Computed values

| Formula | Symmetry | System | Theory | Remark | Result |
|---|---|---|---|---|---|
| wurtzite GaN with Ge on 18.8% of the cation sites and compensating vacancies on 6.25% of the cation sites | - | stress-free, one quasi-random Ga36Ge9N48 cell | r²SCAN+rVV10 | - | volumetric mass density 5.921 g/cm^3; effective frequency of polar phonons polarized perpendicular to c 543 1/cm; effective polar phonon frequency along c 514 1/cm |
| tetragonal (P42/nmc) HfO2 with Y on 3.12% of the cation sites, Gd on 3.12% of the cation sites and compensating vacancies on 1.56% of the O sites | - | stress-free, one quasi-random Hf30YGdO63 cell | r²SCAN+rVV10 | - | volumetric mass density 10.343 g/cm^3; effective polar phonon frequency ω_eff 162 1/cm |
| Cu (copper) | #225 | random substitution of copper by phosphorus, 12.0 defects per 100 lattice sites | DFT (PBEsol) | - | crystallographic density D_x 8.62 g/cm^3; volume change relative to the perfect crystal with the same number of lattice sites (uncertainty at least 0.5 percentage points) 2.0 % |
| wz-GaN:Zn,Sn with 16.7% Zn and 16.7% Sn as percentages of all cation sites | - | fully relaxed, single Ga32Zn8Sn8N48 SQS | r²SCAN+rVV10 | - | volumetric mass density 6.310 g/cm^3; effective frequency of polar phonons polarized perpendicular to c 511 1/cm; effective polar phonon frequency along c 490 1/cm |
| polar orthorhombic (Pca21) HfO2 with Gd on 6.25% of the cation sites and compensating vacancies on 1.56% of the O sites | - | (111) film, +3% epitaxial strain, one Hf30Gd2O63 SQS supercell | r²SCAN+rVV10 | - | volumetric mass density 9.988 g/cm^3; effective polar phonon frequency ω_eff 256 1/cm |
| amorphous Ni50Ta50 | - | spin-unpolarized | DFT (r2SCAN) | not checked against measurements; a learned potential made the glass | mass density (ρ_m) 13.91 g/cm^3; density of states at the Fermi level 0.83 states/(eV atom) |
| amorphous WSi2 | - | spin-unpolarized | DFT (r2SCAN) | not checked against measurements; a learned potential made the glass | mass density (ρ_m) 9.02 g/cm^3; density of states at the Fermi level 0.32 states/(eV atom) |
| HfO2 in the tetragonal P42/nmc structure with Nd replacing 6.25% of the cations, charge-balanced by vacancies on 1.56% of the O sites | - | in-plane lattice fixed to the polar phase's (111) plane at 0% biaxial strain, most stable orientation of this phase, one Hf30Nd2O63 special quasirandom structure | r²SCAN+rVV10 | the tetragonal cell is distorted, and is tetragonal only on average | volumetric mass density 10.275 g/cm^3; effective polar phonon frequency ω_eff 231 1/cm |